First-principles data

SCAN gives WTiC [R3m] (remark: doubtful: it includes the strain energy of another functional's geometry) a formation energy from the elements of -0.4 eV per atom.